GaAl2AsSb2 in P3m1
functional: PBEsol
G_Hill: 30.28 GPa
Young's modulus (Voigt–Reuss–Hill average): 77.15 GPa
single-crystal elastic constant C11: 100.0 GPa
single-crystal elastic constant C12: 40.01 GPa
single-crystal elastic constant C13: 27.70 GPa
single-crystal elastic constant C33: 121.1 GPa

Y2C3N6 in C2/m, -1.5% biaxial strain in the (001) plane
functional: HISS
wavenumber of the lowest-lying optical phonon at the Brillouin zone centre (negative if imaginary): 117.3 cm⁻¹

MoCo in Pmma
functional: MACE-MPA-0 (machine-learned potential)
wavenumber of the lowest-lying optical phonon at the Brillouin zone centre (negative if imaginary): 62.27 cm⁻¹

Mg2Zn2Se3Te in C2
functional: MACE-MPA-0 (machine-learned potential)
remark: without LO-TO splitting
highest-frequency Γ mode without LO–TO splitting: 258 cm⁻¹

Au4SnSiBi4 in Pm
functional: r2SCAN
near-Fermi-level density of states (DOS, window half-width ≈ 0.2 eV): 0.359 states/eV per atom

FrYTe2 in P63/mmc
functional: PET-MAD-S 1.6 (machine-learned potential)
K_0: 27 GPa

RbZnSb in P-6m2
functional: PBEsol
remark: doubtful
static dielectric constant: 18

KMgCuSe2 in P2/c
functional: PBEsol
Debye temperature from elastic constants: 168.0 K

Ba2InAuAs2 in P-6m2
functional: SevenNet-0 (machine-learned potential)
ΔH_f: -0.8 eV atom⁻¹

BaMn2Bi2 in I4/mmm, at 0.5 GPa
functional: PBEsol
cell volume per atom: 27 A^3/atom

HfTiBS in P63mc
functional: MACE-MPA-0 (machine-learned potential)
G_Hill: 96.44 GPa
Young's modulus (Voigt–Reuss–Hill average): 237.4 GPa
single-crystal elastic constant C11: 263.6 GPa
single-crystal elastic constant C12: 82.81 GPa
single-crystal elastic constant C13: 87.35 GPa
single-crystal elastic constant C33: 280.6 GPa

MnFe2Al3 in Cmmm
functional: MACE-MPA-0 (machine-learned potential)
cell volume per atom: 15 A^3/atom